Formula & Space group & System & Theory & Remark & Formation energy [eV] \\
\hline
HfZrTiN$_{3}$ & #156 & neutral titanium vacancy (V$_{Ti}$), 24-site supercell, all Δμ = 0 relative to the elemental phases & PW91 & doubtful: it includes the strain energy of another functional's geometry & 3.14 \\
TiN & #139 & neutral nitrogen self-interstitial (N$_{i}$), in-plane strain: -4.5% biaxial, plane: (001), cell size: 32 atoms, μ_N at the N-rich limit & DFT (PBEsol) & doubtful: it includes the strain energy of another functional's geometry & 5.81 \\
ordered In$_{0.5}$Al$_{0.5}$N & #156 & neutral nitrogen self-interstitial (N$_{i}$), 36-site supercell, all Δμ = 0 relative to the elemental phases & WC & doubtful: it includes the strain energy of another functional's geometry & 2.73 \\
CsB3C5 & Amm2 & neutral B vacancy (next to 2 B and 1 C), 36-atom cell, from the pure elements & DFT (PBEsol) & - & 2.22 \\
ordered NbW$_{0.5}$Mo$_{0.5}$S$_{4}$ & #25 & neutral molybdenum antisite on the sulfur site (Mo$_{S}$) (site 4 of 4), 24-site supercell, all Δμ = 0 relative to the elemental phases & rev-vdW-DF2 & - & 3.83 \\
LiH & Fm-3m & neutral H vacancy, 54-atom cell, Li-rich & DFT (LDA) & - & 0.64 \\
TiTaSi$_{4}$ & #38 & neutral titanium antisite on the tantalum site (Ti$_{Ta}$), 30-site supercell, all Δμ = 0 relative to the elemental phases & r2SCAN+D3(BJ) & doubtful: it includes the strain energy of another functional's geometry & -0.98 \\
stannite Cu$_{2}$CdSnSe$_{4}$ & - & neutral cadmium antisite on the tin site (Cd$_{Sn}$), 32-site supercell, all Δμ = 0 relative to the elemental phases & PET-OMat-S (machine-learned potential) & - & 0.31 \\
HfZr5N6 & C2/m & neutral N interstitial, 24-atom cell, from the pure elements & r2SCAN+D3(BJ) & doubtful: it includes the strain energy of another functional's geometry & 2.89 \\
bixbyite In$_{2}$O$_{3}$ & - & neutral oxygen vacancy (V$_{O}$), supercell size: 40 atoms, chemical potential limit: In-rich & MACE-MPA-0 (machine-learned potential) & - & 1.11 \\
ordered MoSe$_{1.5}$Te$_{0.5}$ & #156 & neutral selenium vacancy (V$_{Se}$) (site 3 of 3), 24-site supercell, all Δμ = 0 relative to the elemental phases & DFT (LDA) & - & 3.38 \\
ordered Mg$_{0.5}$Cd$_{0.5}$S$_{0.5}$Se$_{0.5}$ & #156 & neutral magnesium antisite on the cadmium site (Mg$_{Cd}$), 36-site supercell, all Δμ = 0 relative to the elemental phases & DFT (LDA) & doubtful: it includes the strain energy of another functional's geometry & -1.53 \\
Ta$_{2}$Nb$_{3}$CN$_{4}$ & #8 & neutral niobium vacancy (V$_{Nb}$) (next to 2 C and 4 N), 30-site supercell, all Δμ = 0 relative to the elemental phases & DFT (PBEsol) & - & 4.08 \\
YHfFe$_{4}$ & #216 & neutral yttrium vacancy (V$_{Y}$), 24-site supercell, all Δμ = 0 relative to the elemental phases & MACE-MPA-0 (machine-learned potential) & - & 1.89 \\
ordered Mg$_{0.2}$Hg$_{0.2}$Zn$_{0.6}$S & #8 & neutral sulfur vacancy (V$_{S}$) (next to 4 Zn), 30-site supercell, all Δμ = 0 relative to the elemental phases & DFT (PBEsol) & - & 3.70 \\
WTaSe$_{3}$Te & #156 & neutral tellurium self-interstitial (Te$_{i}$), 24-site supercell, all Δμ = 0 relative to the elemental phases & SevenNet-0 (machine-learned potential) & doubtful: it includes the strain energy of another functional's geometry & 4.26 \\
ordered PtSe$_{1.5}$Te$_{0.5}$ & - & neutral platinum antisite on the tellurium site (Pt$_{Te}$) in a sheet, 24-site supercell, all Δμ = 0 relative to the elemental phases & PET-OMAD-S (machine-learned potential) & - & 1.56 \\
ordered Hf$_{0.75}$Zr$_{0.25}$S$_{1.25}$Se$_{0.75}$ & #6 & neutral sulfur vacancy (V$_{S}$) (site 2 of 5), 24-site supercell, all Δμ = 0 relative to the elemental phases & PW91 & doubtful: it includes the strain energy of another functional's geometry & 3.83 \\
ordered Sn$_{0.125}$Si$_{0.875}$ & #156 & neutral silicon vacancy (V$_{Si}$) (site 7 of 7), supercell size: 32 atoms, chemical potential limit: Si-rich & DFT (LDA) & doubtful: it includes the strain energy of another functional's geometry & 3.39 \\
YAl$_{2}$N$_{3}$ & #164 & neutral nitrogen antisite on the aluminum site (N$_{Al}$), 24-site supercell, all Δμ = 0 relative to the elemental phases & DFT (LDA) & doubtful: it includes the strain energy of another functional's geometry & 8.46 \\
HfZr3O8 & Amm2 & neutral Hf-on-Zr antisite (site 1 of 2), 24-atom cell, from the pure elements & DFT (PBE) & doubtful: it includes the strain energy of another functional's geometry & -0.16 \\
perovskite KNiF$_{3}$ & - & neutral fluorine vacancy (V$_{F}$), 40-site supercell, all Δμ = 0 relative to the elemental phases & DFT (r2SCAN) & - & 5.79 \\
Zr3NbC4 & R-3m & neutral C vacancy (next to 3 Nb and 3 Zr), 32-atom cell, from the pure elements & DFT (PBEsol) & - & 0.97 \\
Nb2WCrN2 & P4mm & neutral Nb-on-W antisite, 24-atom cell, from the pure elements & DFT (r2SCAN) & - & -0.23 \\